Computed values

formula	symmetry	theory	result
CsLiHfS3	Cmcm	DFT (r2SCAN)	size of the Li NMR quadrupolar coupling C$_{Q}$ 0.028 MHz; highest NQR transition frequency for Li 0.015 MHz; electric field gradient V$_{zz}$ at Hf 7.62 ×10²¹ V/m²; Hf quadrupolar asymmetry parameter η$_{Q}$ 0.70; size of the Hf NMR quadrupolar coupling C$_{Q}$ 621 MHz; highest NQR transition frequency for Hf 126 MHz
orthorhombic Ni$_{2}$Rh	Cmcm	DFT (r2SCAN)	d(log moment)/d(log volume) 0.61; modulus of hydrostatic compression 227 GPa